Calculations on RbSbO$_2$ (C2/c, no. 15) with r2SCAN+D3(BJ)-ATM (remark: doubtful: it includes the strain energy of another functional's geometry) yield a formation energy of -1.66 eV per atom.
Calculations on Cu$_2$HfS$_3$ (C2/m, no. 12) with PBEsol yield a formation energy of -0.91 eV per atom.
Calculations on InAlS2 (P-1) with PBEsol yield a formation energy of -0.81 eV per atom.
Calculations on Pb$_2$NiN$_2$ (Fmmm, no. 69) with SevenNet-l3i5 (machine-learned potential) yield a formation energy of 0.56 eV per atom.